crystal, space group, case, functional, remark, result
amorphous SiO2 with 4.1 OH per nm², -, "band of the symmetric N-C stretch of CH3 bonded to N (mixed with the rock of CH3 bonded to N; Si-N stretch of N bonded to two C and Si; the higher in wavenumber of 2 such; one mode per cell) at the reacting site after the step O-H* + SiMe2(NMe2)2 → O-SiMe(NMe2)2* + CH4, 1.5 nm² cell", rev-vdW-DF2, "one small patch, and a learned potential made the glass; the product may have lower forms", mean bond distance of the stretching bonds 1.457 Å
gaseous InCl2(OSiMe3), -, name: dichloro(trimethylsiloxo)indium, G0W0@ωB97X-D3(BJ)//ωB97X-D3(BJ), not checked against measurements, "IE of occupied level 8, numbered from the top with degenerate levels merged 14.1 eV; IE of occupied level 9, numbered from the top with degenerate levels merged 14.6 eV; IE of occupied level 10, numbered from the top with degenerate levels merged 15.0 eV; IE of occupied level 11, numbered from the top with degenerate levels merged 16.5 eV; IE of occupied level 12, numbered from the top with degenerate levels merged 22.2 eV; IE of occupied level 13, numbered from the top with degenerate levels merged 23.0 eV"
non-crystalline AlF₃, -, "reaction Al(py)* + pyridine(g) → Al(py)2* (py = pyridine) at a top Al atom (originally bonded to 5 F), surface area of 1.39 nm² per cell", rev-vdW-DF2//r2SCAN+rVV10, not checked against measurements; a state may be metastable; one site of one small amorphous model, ΔE_rxn for the ligand-uptake step -1.50 eV
single W-for-Ti substitution 4.5 Å deep in the Si-terminated C49-TiSi₂(021) slab, -, lattice parameters a < c < b, r2SCAN+rVV10 on rescaled rev-vdW-DF2 geometries, the same calculation in rev-vdW-DF2 missed its lab check on pure metals; the real surface would probably be partly covered by its own adatoms, W-for-Ti substitution energy vs. solid tungsten and titanium 1.62 eV
Si₂Ta, "P6₂22, No. 180", "vacancy-assisted Cd migration, replacing silicon, with a silicon-site vacancy as its partner", optB86b-vdW on r2SCAN geometries, the same calculation in r2SCAN missed its lab check, activation energy of diffusion at a fixed vacancy concentration 0.80 eV
cleavage of Si₃H₈* into SiH₃SiH₂SiH₂* and H* on CoSi(100) with Co/Si termination and 1.9 preadsorbed Cp per nm², -, in-plane cell area 1.56 nm², r2SCAN+rVV10//rev-vdW-DF2, the same calculation in rev-vdW-DF2 missed its lab check on clean surfaces' barriers; the slab's lower magnetic state isn't used; the clean surface's cell may differ in width; the clean surface's value is doubtful, "transition-state energy relative to that on the clean surface, both referenced to the gas phase 0.43 eV"
ordered Hf₀.₅Zr₀.₅O₂, "Pc, No. 7", "complex of an Al atom occupying a Hf lattice site and a Sc atom occupying a Hf lattice site (Al_Hf–Sc_Hf), polar orthorhombic phase, Hf and Zr in alternate (001) planes, charge -1, spin 1/2, about C1 symmetry, nucleus: O with 1 Al at 1.99 Å, 1 Hf at 2.05 Å and 1 Zr at 2.19 Å, 2.33 Å from the atom with the most spin", r2SCAN on HSE06 geometries, this charge is never the stable one; in a test radical the isotropic part was over 25% off the all-electron value, ¹⁷O Fermi contact term -51.7 MHz; ¹⁷O anisotropic HFCC A_aniso (A∥ = A_iso + 2A_aniso) -35.0 MHz
aqueous-phase Si–Si bond scission by water (aided by H₃PO₄) in the Si(SiH₃)₃-SiH₃ cluster model of Si, -, "with 3 extra explicit water molecules and 1 M etchant, via an associative route", PBE0-D3(BJ)/SMD//B3LYP-D4, this method missed its lab check; the change with temperature is unreliable, base-10 logarithm of the per-bond Eyring rate in s⁻¹ at 80 °C and an etchant concentration of 1 mol L⁻¹ -13.1; base-10 logarithm of the per-bond Eyring rate in s⁻¹ at 160 °C and an etchant concentration of 1 mol L⁻¹ -10.0
WC, P-6m2, "added Ta atom, having taken the site of one W, which it pushed off", DFT-r2SCAN, -, "q_Bader(Ta) 1.76 e; Ta site moment, m(Ta) 0 μ_B; relaxation volume ΔV_rel 22.0 Å^3; shortest Ta-C interatomic distance 2.21 Å; shortest Ta-W interatomic distance 2.83 Å"
ordered Sc₀.₁₂₅Al₀.₈₇₅N, "Cm, No. 8", "Ir atom occupying a Sc lattice site (Ir_Sc), ordered compound, μ_i set to the pure elements", rev-vdW-DF2 with HSE06 band edges, not checked against measurements, formation energy ΔE_f with the Fermi level at the center of the bandgap 7.44 eV; favoured charge state with the Fermi energy at the middle of the band gap 1 e
gas-phase Ti(C₂H₅)₂F₂···Zn(C₂H₅)₂ adduct formed prior to ligand exchange to Ti(C₂H₅)₃F and Zn(C₂H₅)F, -, in the singlet electronic state, ωB97X-D3(BJ), -, r_Ti–F (bond cleaved in the reaction) 1.78 Å; Ti-F Mayer bond order (bond broken by the reaction) 0.88; r_Zn–C (bond cleaved in the reaction) 1.96 Å; Zn-C Mayer bond order (bond broken by the reaction) 0.94; Ti–C distance (bond formed in the reaction) 3.39 Å; MBO of the Ti–C bond that forms in the reaction 0.04
oxygen vacancy near the interface of germanium (001) with Al₂O₃, -, "in amorphous Al₂O₃, 0.4 Å from interface 1 (Al₂O₃ on the top Ge(001) surface), site bonded to 1 Al and 2 Ge", DFT-r2SCAN, one site in one model; one charge is only metastable; includes a wider rearrangement of the stack; the carrier is trapped on other atoms nearby; its rebonding leaves an atom further out short of a bond; the same calculation in HSE06 missed its lab check, "ε(-1/-2) − E_VBM, Ge 0.40 eV"